{"compound": "Pd3Ir", "space_group": "I4/mmm", "method": "DFT (PBEsol)", "density of states within about 0.4 eV of the Fermi energy [states/eV per atom]": 1.442}
{"compound": "MoTaS2Se2", "space_group": "Pmc2_1", "system": "neutral Se-on-S antisite (next to 1 Mo and 2 Ta), 24-atom host supercell", "method": "r2SCAN+D3(BJ)", "density of states within about 0.4 eV of the Fermi energy [states/eV per atom]": 0.435}
{"compound": "ordered TiP0.5Sb0.5", "space_group": "P6_3/mmc", "method": "r2SCAN+SOC", "density of states within about 0.4 eV of the Fermi energy [states/eV per atom]": 0.453}
{"compound": "Pd4Pt2CoAl2", "space_group": "Cm", "method": "SOGGA", "density of states within about 0.4 eV of the Fermi energy [states/eV per atom]": 0.788, "degree of spin polarisation around E_F [%]": -50.49, "maximum spin magnetic moment on a single atom [μ_B]": 1.786}